DFT results

Q: What does DD-PBE0 on HSE06 geometries give for the point defect Ga_i in indium gallium zinc oxide [P2/m] (Ga and Zn ordered in rows, charge +2, spin 1/2, about Cs symmetry, nucleus: O with 1 Zn at 2.04 Å and 3 In at 2.10 to 2.16 Å, 2.1 Å from the atom with the most spin, mean of 2 alike) (remark: this charge is never the stable one)?
A: The ¹⁷O isotropic hyperfine coupling constant is -74.4 MHz, the oxygen-17 anisotropic hyperfine constant b, defined by A∥ = a + 2b is -12.7 MHz and the spin density integrated over the atom's Voronoi cell is 0.081 electrons.

Q: What does DD-PBE0 on HSE06 geometries give for the point defect La_Hf in monoclinic hafnium dioxide [P2_1/c] (charge +2, spin 3/2, about C1 symmetry, nucleus: O with 3 Hf at 2.13 to 2.28 Å and 1 O at 2.37 Å, with the most spin) (remark: a lower, rearranged state exists)?
A: The ¹⁷O isotropic hyperfine coupling constant is -14.1 MHz, the oxygen-17 anisotropic hyperfine constant b, defined by A∥ = a + 2b is -39.5 MHz, the nuclear quadrupole coupling constant of ¹⁷O is -13.8 MHz and the spin density integrated over the atom's Voronoi cell is 0.790 electrons.

Q: What does DFT-HSE06 give for As on Si's site next to Mg on Si's site in alpha-quartz SiO2 [P3221] (charge 0, spin 1/2, about C1 symmetry, nucleus: O with 2 Si at 1.61 to 1.63 Å, 5.03 Å from the atom with the most spin) (remark: HSE06, which gave the structure, may spread the hole too far)?
A: The ¹⁷O isotropic hyperfine coupling constant is -4.02 MHz, the oxygen-17 anisotropic hyperfine constant b, defined by A∥ = a + 2b is -4.35 MHz, the nuclear quadrupole coupling constant of ¹⁷O is -5.30 MHz, the electric field gradient asymmetry parameter is 0.10, the spin density integrated over the atom's Voronoi cell is 0.023 electrons and the s-projected spin magnetization within the atom's PAW sphere is 0.001 electrons.

Q: What does r2SCAN on HSE06 geometries give for the point defect W_i in sapphire (aluminium oxide) (charge +1, spin 1/2, about Ci symmetry, nucleus: O with 4 Al at 1.87 to 2.14 Å and 1 W at 2.15 Å, 2.15 Å from the atom with the most spin, mean of 2 alike) (remark: in a test radical the isotropic part was over 25% off the all-electron value)?
A: The ¹⁷O isotropic hyperfine coupling constant is -2.69 MHz and the oxygen-17 anisotropic hyperfine constant b, defined by A∥ = a + 2b is -2.99 MHz.